[HSE06 (partly with r2SCAN force constants) + T-matrix and Boltzmann transport] monoclinic ZrO2, Ge_Zr defect, neutral defects, 1 × 10²⁰ cm⁻³, 300 K, RTA (remark: the same calculation in r2SCAN missed its lab check; the host's anharmonic force constants fit less well than usual): phonon frequency (below which 50% of the heat is carried) = 2.7 THz, phonon mean free path (below which 50% of the heat is carried) = 22 nm
[PBEsol (partly with r2SCAN force constants) + T-matrix and Boltzmann transport] 4H-SiC (P6_3mc), Ni_Si defect, 4H polytype, hexagonal Si site, charge state -2, 2 unpaired electrons, free-carrier scattering neglected, defect concentration 1×10²⁰ cm⁻³, T = 300 K, RTA (remark: the same calculation in r2SCAN missed its lab check on dopants that give free carriers; the defect's scattering is probably a little low; leaves out scattering by the defect's spin or reorientation; from a small supercell, whose images affect the defect strongly; the force constants are rough; sensitive to a small gap between the defect's levels): phonon frequency (below which 50% of the heat is carried) = 8.1 THz, phonon mean free path (below which 50% of the heat is carried) = 38 nm
[PBEsol (partly with r2SCAN force constants) + T-matrix and Boltzmann transport] wurtzite AlN (P63mc), interstitial Cr, charge +3, 3 unpaired electrons, no free-carrier scattering, 1e20 defects/cm³, 300 K, relaxation-time approximation (remark: the same calculation in r2SCAN missed its lab check on dopants that give free carriers; the defect's scattering is probably a little low; leaves out scattering by the defect's spin or reorientation): phonon frequency (below which 50% of the heat is carried) = 3.0 THz, phonon mean free path (below which 50% of the heat is carried) = 430 nm
[r2SCAN + T-matrix and Boltzmann transport] bixbyite In2O3 (Ia-3), Co_In defect, In site of S6 symmetry, q = +1, 1 unpaired e⁻, no free-carrier scattering, nd = 1×10²⁰ cm⁻³, T = 300 K, RTA (remark: this method missed its lab check on dopants that give free carriers; the defect's scattering is probably a little low; leaves out scattering by the defect's spin or reorientation; the change in the bonds probably reaches beyond the atoms calculated): phonon frequency (below which 50% of the heat is carried) = 1.5 THz, phonon mean free path (below which 50% of the heat is carried) = 130 nm
[PBEsol (partly with r2SCAN force constants) + T-matrix and Boltzmann transport] rhombohedral GaInZnO4 (R3m), Mn_Zn defect, RTA at 300 K, ordered configuration, 1×10²⁰ cm⁻³ defects in the +3 charge state with 2 unpaired electrons each, without scattering by free carriers (remark: the same calculation in r2SCAN missed its lab check on dopants that give free carriers; the defect's scattering is probably a little low; leaves out scattering by the defect's spin or reorientation; the real, disordered material conducts heat much less well): phonon frequency (below which 50% of the heat is carried) = 1.2 THz, phonon mean free path (below which 50% of the heat is carried) = 260 nm
[r2SCAN + T-matrix and Boltzmann transport] α-Ga2O3 (R-3c), Cu_i defect, charge state +1, free-carrier scattering neglected, defect concentration 1 × 10²⁰ cm⁻³, T = 300 K, RTA (remark: this method missed its lab check on dopants that give free carriers; the defect's scattering is probably a little low; rough, as an atom is too loosely held to be harmonic): phonon frequency (below which 50% of the heat is carried) = 2.5 THz, phonon mean free path (below which 50% of the heat is carried) = 61 nm